{"formula": "Pd", "sg": "Fm-3m", "xc": "GGA-PBE", "bulk modulus [GPa]": 171, "experiment": "bulk modulus = 193 GPa (compressibility)"}